DFT results

* S-doped Σ5 (210)[001] symmetric tilt grain boundary in fcc Cu, dopant on Cu site, 7.0 dopant atoms/nm²: r²SCAN (remark: the solute changed the boundary's structure) shortest S–Cu interatomic distance 2.25 Å, Bader-analysis charge state of the sulfur solute (negative = electrons gained) -0.81 e, expansion normal to the boundary relative to the clean boundary 0.25 Å